lithium silver oxide (Li5AgO4) in C2/m, monoclinic by DFT-HSE06 → lattice parameter a 4.668 Å, b 9.486 Å, lattice parameter c 4.660 Å, ρ 3.408 g/cm³, mean nearest-neighbour distance 1.951 Å, mean bond length at the Ag site for 4-fold coordination 1.989 Å
intermetallic In3Ga2Sn2 in C2/m, monoclinic by DFT-r2SCAN → lattice parameter a 10.24 Å, b 5.214 Å, lattice parameter c 6.432 Å, ρ 6.999 g/cm³, mean nearest-neighbour distance 2.888 Å, cell angle beta (conventional cell) 94.36 degrees
hafnium carbide (Hf2C) in Fd-3m, cubic, point defect Ti_Hf, 1 in 32 by DFT-r2SCAN → lattice parameter a 9.227 Å, average distance from the impurity site to the 3 nearest atoms 2.155 Å, change in average atomic volume -0.527 %
wurtz-stannite Cu2HgSiSe4, point defect Fe_Si, 1 in 4 by DFT-r2SCAN → lattice parameter a 8.026 Å, b 6.826 Å, lattice parameter c 6.608 Å, average distance from the impurity site to the 4 nearest atoms 2.374 Å, change in average atomic volume 0.322 %